Within r2SCAN+rVV10, tetragonal AcNbO4 (space group I-4) is found to have a net magnetic moment μ of 0.00 Bohr magnetons per atom.

Within hybrid DFT (HSE06), triclinic LiScHf4Zr15O39 (space group P1) is found to have a computed lowest direct bandgap of 2.15 eV.

Within DFT (r2SCAN), the (0001) surface of rhombohedral ZnPtO3 (space group R-3) is found to have an E_vac − E_VBM of 6.24 eV.

hexagonal Ta3Ga2N2 (space group P-6m2) was studied in DFT (r2SCAN), where its theoretical density equals 12.42 g/cc, its decomposition energy (negative if stable) equals 116 meV per atom, its cohesive energy per atom equals 6.36 eV per atom and its total DOS at the Fermi energy equals 0.28 per eV per atom.

Within DFT (r2SCAN), orthorhombic ZnAl2As2Te (space group Pca2_1) is found to have a volume per atom of 24.6 Å^3/atom.

Within DFT (r2SCAN), orthorhombic Ac2S3 (space group Pnma) is found to have an E_f of -2.54 eV per atom.

Ca16Bi12Sc15TaS20 (space group R3m) was studied in r2SCAN+rVV10 (remark: the magnetic order is undecided), where its highest magnetic moment on any atom equals 1.17 μ_B, its μ_0M_s equals 0.02 T and its magnitude of the spin polarization at the Fermi level equals 15 %.

tetragonal Hg2SnSiP4 (space group I-4) was studied in DFT (r2SCAN), where its electronic contribution to the dielectric constant from r2SCAN equals 13.20.